Pb2InPO6 (space group Pmm2) by HSE06 => theoretical lowest direct band-gap energy E_dir 2.447 eV
La2ScAlO6 (space group P4/mmm) by HSE06 => theoretical lowest direct band-gap energy E_dir 4.363 eV